Calculated properties

- ordered GaP0.2As0.6Sb0.2 [Cm], (010) surface plane, d_slab = 4.0 Å: DFT (r2SCAN) CBM depth below vacuum 3.60 eV
- NaSr2O6At [Fm-3m]: DFT-PBEsol polycrystalline shear modulus in the Voigt-Reuss-Hill approximation 46.62 GPa, E_Hill 118.3 GPa, C11 178.3 GPa, C12 38.67 GPa, C44 35.39 GPa, max. Γ phonon freq. (computed cell) 725.1 cm^-1
- ordered Cd0.375Hg0.625Te [Cm], Bi on the Te site (site 6 of 8), 1-in-16 replacement: GAM (remark: doubtful: it includes the strain energy of another functional's geometry) energy of substitution 1.27 eV
- Pt3Ag2 [I4/mmm], (110) surface plane, d_slab = 5.9 Å: hybrid DFT (HSE06) density of states N(E) averaged over approximately EF ± 0.2 eV 0.554 states/eV per atom
- Cs5AgO2Te [P4/mmm], neutral Ag vacancy, 36-atom cell, chemical potentials of the pure elements: DFT (r2SCAN) E_f 2.06 eV
- Sc5ZrN6 [C2/m], C on the N site (site 2 of 2), 1-in-18 replacement: DFT (r2SCAN) energy of substitution 2.76 eV
- ZnTe [F-43m], (110) surface, 12.8 Å film: DFT (LDA) CBM depth below vacuum 3.41 eV; vs experiment: ZnTe (F-43m): electron affinity = 3.5 eV (approximate value)
- TiAlBr2Cl4 [P-1]: r²SCAN-L magnetization M 0.12 Bohr magnetons per atom
- MoCr [Pm-3m], (110) surface plane, d_slab = 10.5 Å: DFT-PBEsol density of states N(E) averaged over approximately EF ± 0.2 eV 0.971 states/eV per atom
- Cs2Pt3Te4 [Fmmm], (110) surface plane, d_slab = 12.1 Å: DFT (r2SCAN) surface energy 0.70 J m⁻²
- Y3Pt [Pnma], (001) surface plane, d_slab = 12.9 Å: DFT (r2SCAN) mean NN distance 2.787 Å, film thickness t from the outermost nuclear positions 10.97 Å, closest atom–atom distance 2.701 Å
- SnHgSe2 [R3m], sheet, 1-layer: r²SCAN+D3(BJ) (remark: doubtful) VBM depth below vacuum 4.86 eV
- ScIn4N5 [Cm], Si substituting for In (site 4 of 4), 1 in 12: r²SCAN+D3(BJ) energy of substitution -2.07 eV
- Pb2SnS2Se [P-3m1], (11-20) surface plane, d_slab = 8.4 Å: hybrid DFT (HSE06) calculated energy gap 1.61 eV
- Zr6NO [P-31c]: DFT (LDA) density of states N(E) averaged over approximately EF ± 0.4 eV 0.722 states/eV per atom
- ordered Hf0.5Zr2.5GaO [Amm2]: DFT (r2SCAN) density of states N(E) averaged over approximately EF ± 0.4 eV 0.517 states/eV per atom, Zr3GaO–Hf3GaO mixing energy (Cmcm endmembers as reference) -1.238 meV/atom